Calculated properties

Formula	Symmetry	Case	Theory	Result
Sr2NbTiO6	P4/mmm	+1.6% uniaxial strain along [001], other dimensions held	PET-MAD-S 1.6 (machine-learned potential)	strain energy per atom 3.074 meV per atom; axial stress under uniaxial loading (tensile positive) 4.820 GPa
AlTiNbO6	P42nm	+2% uniaxial strain along [110]	GGA-PBEsol	strain energy per atom 4.694 meV per atom; axial stress under uniaxial loading (tensile positive) 7.567 GPa
tsumoite (bismuth monotelluride)	-	sheared by +4.5% between the [0001] and [1-100] axes	GFN1-xTB (tight binding)	strain energy per atom 11.56 meV per atom; shearing stress (τ) 2.268 GPa
Hf₂Au₃Ga₃	Amm2	uniaxial strain ∥ [001]: -2.4%	MACE-MPA-0 (machine-learned potential)	strain energy per atom 1.554 meV per atom; axial stress under uniaxial loading (tensile positive) -1.334 GPa
stumpflite (PtSb)	-	+1% biaxial strain parallel to (0001)	PET-OMAD-S (machine-learned potential)	strain energy per atom 2.390 meV per atom; ⟨σ∥⟩ (tension positive) 1.862 GPa
InGa₂N₃	P3m1	uniaxial strain ∥ [1-100]: -2.4%	GFN1-xTB (tight binding)	strain energy per atom 2.984 meV per atom; axial stress under uniaxial loading (tensile positive) -2.792 GPa
MgZnO₂	P3m1	+2.4% biaxial strain parallel to (0001)	MACE-MPA-0+D3(BJ) (machine-learned potential)	strain energy per atom 8.085 meV per atom; ⟨σ∥⟩ (tension positive) 4.312 GPa
InGaPSb	P3m1	-2.4% biaxial strain in the (0001) plane	PBE+D3(BJ)	strain energy per atom 14.15 meV per atom; ⟨σ∥⟩ (tension positive) -3.441 GPa